C26H10F8 (P-1, #2) by DFT-HSE06 => theoretical direct band gap 3.19 eV, theoretical energy gap including spin-orbit interaction 3.17 eV
Co2Fe3Ti(PO4)6 (R3, #146) by r2SCAN+U => theoretical direct band gap 0.25 eV
NaAgP2O6 (C2/c, #15) by DFT-HSE06 => theoretical direct band gap 4.89 eV, theoretical energy gap including spin-orbit interaction 4.55 eV
Na2NbOF5 (Cm, #8) by DFT-HSE06 => theoretical direct band gap 6.31 eV, theoretical energy gap including spin-orbit interaction 6.30 eV
Rb4Ca3Cl10 (I4/mmm, #139) by DFT-HSE06 => theoretical direct band gap 6.53 eV, theoretical energy gap including spin-orbit interaction 6.34 eV
Ba2AlNbS6 (R-3m, #166) by DFT-r2SCAN => theoretical direct band gap 0.38 eV
Ba2ScAsO6 (Fm-3m, #225) by DFT-r2SCAN => theoretical direct band gap 3.48 eV
NiSiF6·6H2O (R-3, #148) by DFT-HSE06 => theoretical direct band gap 6.79 eV